PBEsol run on Cs4BiAsO5 (Cm) finished: RI at 193 nm = 1.817, 193 nm extinction coefficient = 0.852, static refractive index n(0) averaged over directions = 1.860